Within DFT-LDA, the (100) face of IrNbSr [P4/nmm] (4.5 Å film) (remark: doubtful: it includes the strain energy of another functional's geometry) is found to have a surface formation energy of 1.60 J/m².
Within DFT (PBEsol), the (001) face of Cl$_{4}$Cs$_{2}$Mg [I4/mmm] (8.4 Å film) is found to have a surface formation energy of 0.07 J/m².
The (110) face of AlCoCuTa [F$\bar{4}$3m] (8.4 Å film) was studied in optB86b-vdW (remark: doubtful: it includes the strain energy of another functional's geometry), where its surface formation energy equals 2.34 J/m².
The (100) face of CaCu$_{4}$Ni$_{2}$ [I4/mmm] (9.3 Å film) was studied in DFT (r2SCAN), where its surface formation energy equals 1.48 J/m².
Within hybrid DFT (HSE06), the (001) surface of CaRhSn2 [Cmcm] (14.9 Å film) (remark: doubtful: it includes the strain energy of another functional's geometry) is found to have a surface formation energy of 0.98 J/m².
Within hybrid DFT (HSE06), the (001) face of H$_{2}$PdRb$_{2}$ [I4/mmm] (19.0 Å film) is found to have a surface formation energy of 0.09 J/m².
The (001) face of ordered In$_{0.5}$GaAl$_{0.5}$O$_{3}$ [C2/c] (10.4 Å film) was studied in MACE-MPA-0 (machine-learned potential), where its surface formation energy equals 1.19 J/m².
Within SevenNet-0 (machine-learned potential), the (10$\bar{1}$1) face of Cu$_{6}$Zn [R$\bar{3}$] (8.5 Å film) is found to have a surface formation energy of 1.56 J/m².
The (10$\bar{1}$0) face of In$_{5}$Sn [R32] (6.6 Å film) was studied in DFT-LDA (remark: doubtful: it includes the strain energy of another functional's geometry), where its surface formation energy equals 0.51 J/m².
Within PET-OMat-S (machine-learned potential), the (10$\bar{1}$0) face of Fe$_{2}$NiPt [R$\bar{3}$m] (6.8 Å film) is found to have a surface formation energy of 2.03 J/m².
The (001) face of Mg$_{3}$N$_{3}$W [Cmcm] (11.1 Å film) was studied in DFT (PBEsol), where its surface formation energy equals 1.09 J/m².
Within r2SCAN+SOC, the (11-20) surface of Rb2KAt3 [P-3m1] (10.4 Å film) (remark: doubtful: it includes the strain energy of another functional's geometry) is found to have a surface formation energy of 0.17 J/m².
Within r2SCAN+SOC, the (101) face of As$_{2}$Rh$_{2}$Sr [I4/mmm] (11.4 Å film) (remark: doubtful: it includes the strain energy of another functional's geometry) is found to have a surface formation energy of 0.87 J/m².
The (110) face of AuPdV [I4mm] (5.8 Å film) was studied in MACE-MPA-0 (machine-learned potential), where its surface formation energy equals 1.46 J/m².
The (100) face of FeRu$_{2}$V$_{5}$ [I4/mmm] (6.2 Å film) was studied in DFT (r2SCAN), where its surface formation energy equals 3.01 J/m².
The (11-20) surface of Sc2ZrN2 [R-3m] (8.0 Å film) was studied in DFT (r2SCAN), where its surface formation energy equals 2.16 J/m².
Within PET-OMAD-S (machine-learned potential), the (11-20) surface of CaYTeSe [R3m] (6.3 Å film) is found to have a surface formation energy of 0.81 J/m².
Within DFT (PBEsol), the (11$\bar{2}$0) face of B$_{2}$NP [R3m] (4.4 Å film) is found to have a surface formation energy of 1.14 J/m².
The (11$\bar{2}$0) face of GaHf$_{4}$N$_{2}$Sn [P$\bar{6}$m2] (4.8 Å film) was studied in WC (remark: doubtful: it includes the strain energy of another functional's geometry), where its surface formation energy equals 1.96 J/m².
The (11-20) surface of CsSnBi [P63mc] (9.2 Å film) was studied in DFT (r2SCAN), where its surface formation energy equals 0.32 J/m².
The (100) face of AgAuCaPd [I$\bar{4}$m2] (8.3 Å film) was studied in DFT (PBEsol), where its surface formation energy equals 1.01 J/m².
The (11$\bar{2}$0) face of TaAs (tantalum monoarsenide) [P6$_{3}$/mmc] (10.0 Å film) was studied in DFT (PBEsol), where its surface formation energy equals 1.94 J/m².
The (100) face of Al$_{3}$CuPt$_{4}$ [Fmmm] (9.9 Å film) was studied in r2SCAN+SOC (remark: doubtful: it includes the strain energy of another functional's geometry), where its surface formation energy equals 1.84 J/m².
Within CHGNet 0.3.0+D3(BJ) (machine-learned potential), the (001) surface of CuZrF6 [C2/m] (12.4 Å film) is found to have a surface formation energy of 0.26 J/m².
Within DFT (r2SCAN), the (110) face of NiPbTh [F$\bar{4}$3m] (11.6 Å film) is found to have a surface formation energy of 1.37 J/m².
The (11$\bar{2}$0) face of CNTaW [P$\bar{6}$m2] (7.3 Å film) was studied in r2SCAN+SOC (remark: doubtful: it includes the strain energy of another functional's geometry), where its surface formation energy equals 3.34 J/m².
The (101) face of RuSc$_{2}$Zn$_{2}$ [I4/mmm] (6.3 Å film) was studied in DFT (PBEsol), where its surface formation energy equals 1.72 J/m².
Within r2SCAN+D3(BJ)-ATM, the (001) surface of Ti3V2N4 [C2/m] (12.4 Å film) is found to have a surface formation energy of 2.97 J/m².
Within DFT-LDA, the (10$\bar{1}$0) face of InPdU [P$\bar{6}$2m] (12.4 Å film) is found to have a surface formation energy of 1.68 J/m².
The (100) surface of BaMg2AgGa [I4mm] (4.7 Å film) was studied in DFT (PBEsol), where its surface formation energy equals 0.76 J/m².
The (110) face of PdRu$_{3}$Si$_{3}$Zr$_{2}$ [Amm2] (5.3 Å film) was studied in WC (remark: doubtful: it includes the strain energy of another functional's geometry), where its surface formation energy equals 2.33 J/m².
The (101) surface of epsilon-Ti2N [P42/mnm] (10.2 Å film) was studied in DFT (PBEsol), where its surface formation energy equals 2.83 J/m².